First-principles data

formula	case	theory	remark	result
Ir(CH2CHCH2)2(CH2CHCH)(a) → Ir(CH2CHCH2)2(a) + CH2CHCH(a), IrAl(110), Al/Ir termination	-	r2SCAN+rVV10//rev-vdW-DF2	the same calculation in rev-vdW-DF2 missed its lab check	activation barrier relative to the adsorbed reactant 0.65 eV
BHOH* → BH* + OH* on Mo(321)	-	optB88-vdW//rev-vdW-DF2	the same calculation in rev-vdW-DF2 missed its lab check	activation barrier relative to the adsorbed reactant 0.41 eV
CH2C(O)CHN(CH2)CH2O* → CH2NCHC(CH2)O* + HCHO* on Cu(111)	-	RPBE//rev-vdW-DF2	-	activation barrier relative to the adsorbed reactant 0.75 eV
elementary step N(CH3)3* + * → CH3N(CH2)CH3* + H* on Rh(111)	-	RPBE//rev-vdW-DF2	-	activation barrier relative to the adsorbed reactant 0.84 eV; apparent activation energy relative to the gas-phase reactant 0.74 eV
SiF3I(ads) → SiF3(ads) + I(ads) on tetragonal MoSi2(110) (Mo/Si termination)	-	optB88-vdW//rev-vdW-DF2	the same calculation in rev-vdW-DF2 missed its lab check; DFT didn't follow the whole path	activation barrier relative to the adsorbed reactant 0.13 eV; apparent activation energy relative to the gas-phase reactant -0.71 eV
dissociation of adsorbed Co(CH2CHCH2) into adsorbed Co(CH2CHCH) and H on the Co/Si-terminated CoSi(100) surface	-	r2SCAN+rVV10//rev-vdW-DF2	the same calculation in rev-vdW-DF2 missed its lab check; the energy of spin polarization is rev-vdW-DF2's; the slab's lower magnetic state isn't used	activation barrier relative to the adsorbed reactant 0.72 eV
the reaction CH3CH2CHC* → CH3CHCHC* + H* on Ni/Si-terminated NiSi(111)	-	rev-vdW-DF2	this method missed its lab check	activation barrier relative to the adsorbed reactant 1.21 eV
reaction Ru(dmbd)(CO)3* → Ru(CH3C(CH)C(CH2)CH3)(CO)3* + H* on Ru(10-15)	dmbd: 2,3-dimethylbutadiene	r2SCAN+rVV10//rev-vdW-DF2	the same calculation in rev-vdW-DF2 missed its lab check; it probably has a faster way to split	activation barrier relative to the adsorbed reactant 1.30 eV; apparent activation energy relative to the gas-phase reactant -3.46 eV
CF2CCHC(CF2)O(ads) → CFCCHC(CF2)O(ads) + F(ads) on Al-terminated θ-phase CuAl2(001)	-	RPBE//rev-vdW-DF2	-	activation barrier relative to the adsorbed reactant 0.17 eV
dissociation of adsorbed Ni(cyclo[CCHCHCHCH]) into Ni* and cyclo[CCHCHCHCH]* on Ni(111)	-	RPBE//rev-vdW-DF2	the saddle has no imaginary mode on a rigid slab	activation barrier relative to the adsorbed reactant 0.78 eV
the reaction AlH2(Me-amd)* → AlH2* + Me-amd* on Al-terminated RuAl(100)	Me-amd: N,N'-dimethylacetamidinate	rev-vdW-DF2	this method missed its lab check; the saddle is mainly another motion than the bond's breaking	activation barrier relative to the adsorbed reactant 0.54 eV; apparent activation energy relative to the gas-phase reactant -1.94 eV
the reaction HCO* → CO* + H* on Al-terminated γ-TiAl(110)	-	RPBE//rev-vdW-DF2	-	activation barrier relative to the adsorbed reactant 0.39 eV
reaction Ti(C6H6)2* → Ti(C6H6)* + C6H6* on Si-terminated C54-TiSi2(111) precovered with 17.6 Si per nm²	1.82 nm² cell	r2SCAN+rVV10//rev-vdW-DF2	the same calculation in rev-vdW-DF2 missed its lab check on clean surfaces' barriers; the layer is metastable; DFT didn't follow the whole path	activation barrier relative to the adsorbed reactant 0.76 eV; apparent activation energy relative to the gas-phase reactant -0.82 eV
fragmentation of adsorbed SiH3SiH2SiH2 into SiH3SiH2 and SiH2 adspecies on Si-terminated NiSi2(111)	-	r2SCAN+rVV10//rev-vdW-DF2	the same calculation in rev-vdW-DF2 missed its lab check	activation barrier relative to the adsorbed reactant 0.74 eV
Al–CH3 bond cleavage in adsorbed Al(CH3), giving Al* + CH3*, on Al/Rh-terminated RhAl(110)	-	r2SCAN+rVV10//rev-vdW-DF2	the same calculation in rev-vdW-DF2 missed its lab check	activation barrier relative to the adsorbed reactant 1.58 eV
dissociation step MoO(NH)(OH)Cl2(ad) → MoO(OH)Cl2(ad) + NH(ad) on β-Mo2N(001) with mixed Mo/N termination	-	rev-vdW-DF2	this method missed its lab check; a lower path, on which other bonds change too, may exist; a much lower path may exist	activation barrier relative to the adsorbed reactant 1.47 eV
elementary step CH3CH2C(O)CHCCHC* + * → CH3CH2C(O)CHCCC* + H* on Ir(211)	-	rev-vdW-DF2	this method missed its lab check	activation barrier relative to the adsorbed reactant 1.01 eV
reaction Pt(Cp)* → Pt(cyclo[CCHCHCHCH])* + H* on Si-terminated PtSi(011) (axes b < a < c)	-	optB88-vdW//rev-vdW-DF2	the same calculation in rev-vdW-DF2 missed its lab check; the barrier may be too low, as DFT didn't follow the whole path	activation barrier relative to the adsorbed reactant 0.87 eV
CH3C(CH2)N(a) → CH3C(CH)N(a) + H(a) on the Al-terminated (110) face of Al3Ta	-	r2SCAN+rVV10//rev-vdW-DF2	the same calculation in rev-vdW-DF2 missed its lab check	activation barrier relative to the adsorbed reactant 1.47 eV
reaction iPr-amd* → CH3CH(CH3)NCCH3* + CH3CH(CH3)N* on Si-terminated CoSi2(111)	iPr-amd: N,N'-diisopropylacetamidinate	RPBE//rev-vdW-DF2	-	activation barrier relative to the adsorbed reactant 0.96 eV
the reaction COOH* → CO* + OH* on Si-terminated MnP-type RhSi(011) (axes b < a < c)	-	r2SCAN+rVV10//rev-vdW-DF2	the same calculation in rev-vdW-DF2 missed its lab check; the saddle is mainly another motion than the bond's breaking	activation barrier relative to the adsorbed reactant 0.97 eV
the reaction CCCC* → 2 C2* on Si-terminated IrSi(011) (axes b < a < c)	-	optB88-vdW//rev-vdW-DF2	the same calculation in rev-vdW-DF2 missed its lab check	activation barrier relative to the adsorbed reactant 1.61 eV